When Mg₃ZnO₄ (Pm-3m) is calculated with MACE-MPA-0 (machine-learned potential), the energy of mixing from MgO and ZnO in the Fm-3m structure is -6.928 meV/atom.
When MgZnO₂ (P4/mmm) is calculated with r2SCAN (remark: doubtful: it includes the strain energy of another functional's geometry), the energy of mixing from MgO and ZnO in the Fm-3m structure is -5.491 meV/atom.